MoS3 [Imma] was studied in CHGNet 0.3.0 (machine-learned potential) (remark: without LO-TO splitting), where its ω$_{max}$(Γ) equals 484 cm-1. AgSc$_{3}$As$_{2}$Se$_{2}$ [P$\bar{4}$m2] was studied in DFT (PBEsol), where its Debye characteristic temperature from elastic data equals 138.0 K.